Simulation summary

1. gaseous InHI2, name: hydridodiiodoindium: ωB97M-V without VV10//ωB97X-D3(BJ) (remark: not checked against measurements) rotationally averaged electronic polarisability in the static limit 16.2 Å3
2. gaseous Mo(PH3), name: (phosphine)molybdenum: ωB97M-V without VV10//ωB97X-D3(BJ) (remark: not checked against measurements; a species has a lower, rearranged form) rotationally averaged electronic polarisability in the static limit 19.3 Å3
3. gaseous AlH2(OMe), name: dihydrido(methoxo)aluminium: ωB97M-V without VV10//ωB97X-D3(BJ) (remark: not checked against measurements) rotationally averaged electronic polarisability in the static limit 6.78 Å3
4. gaseous TaCl2(OH), name: dichloro(hydroxo)tantalum: ωB97M-V without VV10//ωB97X-D3(BJ) (remark: not checked against measurements; a ground state's spin is unsure; spin-contaminated) rotationally averaged electronic polarisability in the static limit 11.9 Å3
5. gaseous NiF2, name: nickel difluoride: ωB97M-V without VV10//ωB97X-D3(BJ) (remark: not checked against measurements) rotationally averaged electronic polarisability in the static limit 3.47 Å3
6. gaseous RuFCl3, name: trichlorofluororuthenium: ωB97M-V without VV10//ωB97X-D3(BJ) (remark: not checked against measurements; a ground state's spin is unsure) rotationally averaged electronic polarisability in the static limit 12.9 Å3
7. gaseous B(CF3)Cl2, name: dichloro(trifluoromethyl)borane: ωB97M-V without VV10//ωB97X-D3(BJ) (remark: not checked against measurements) rotationally averaged electronic polarisability in the static limit 8.39 Å3
8. gaseous AlCl2(OEt), name: dichloro(ethoxo)aluminium: ωB97M-V without VV10//ωB97X-D3(BJ) (remark: not checked against measurements) rotationally averaged electronic polarisability in the static limit 11.7 Å3
9. gaseous In(OH), name: hydroxoindium: ωB97M-V without VV10//ωB97X-D3(BJ) (remark: not checked against measurements) rotationally averaged electronic polarisability in the static limit 7.32 Å3
10. gaseous BMeCl2, name: dichloro(methyl)borane: ωB97M-V without VV10//ωB97X-D3(BJ) (remark: not checked against measurements) rotationally averaged electronic polarisability in the static limit 8.20 Å3
11. gaseous FeF2(CO), name: carbonyldifluoroiron: ωB97M-V without VV10//ωB97X-D3(BJ) (remark: not checked against measurements) rotationally averaged electronic polarisability in the static limit 5.62 Å3
12. gaseous MoCpCl(CO), name: carbonylchloro(cyclopentadienyl)molybdenum: ωB97M-V without VV10//ωB97X-D3(BJ) (remark: not checked against measurements) rotationally averaged electronic polarisability in the static limit 18.0 Å3
13. gaseous LuH2, name: lutetium dihydride: ωB97M-V without VV10//ωB97X-D3(BJ) (remark: not checked against measurements) rotationally averaged electronic polarisability in the static limit 12.6 Å3
14. gaseous NiPr, name: isopropylnitrene: ωB97M-V without VV10//ωB97X-D3(BJ) (remark: not checked against measurements) rotationally averaged electronic polarisability in the static limit 6.91 Å3
15. gaseous ZrI3, name: zirconium triiodide: ωB97M-V without VV10//ωB97X-D3(BJ) (remark: not checked against measurements) rotationally averaged electronic polarisability in the static limit 22.5 Å3
16. gaseous B(allyl)Me2, name: (allyl)dimethylborane: ωB97M-V without VV10//ωB97X-D3(BJ) (remark: not checked against measurements) rotationally averaged electronic polarisability in the static limit 11.8 Å3